DFT results

Compound, Symmetry, System, Functional, Remark, Isotropic ²⁷Al hyperfine coupling a [MHz], Axial ²⁷Al hyperfine coupling b (A∥ = a + 2b) [MHz]
alpha-Al2O3, R-3c, "N on O's site next to Zn on Al's site, charge +1, spin 1/2, about C1 symmetry, nucleus: Al with 6 O at 1.83 to 1.99 Å, 2.87 Å from the atom with the most spin", HSE06 hybrid DFT, this charge is never the stable one; the isotropic part lacks core polarization, 14.2, 2.10
AlN, -, "(v_Al–Ge_Al) defect complex, charge +1, spin 3/2, about Cs symmetry, nucleus: Al with 4 N at 1.87 to 1.90 Å, 3.18 Å from the atom with the most spin, mean of 2 alike", DD-PBE0 on HSE06 geometries, the isotropic part lacks core polarization, -9.46, 0.32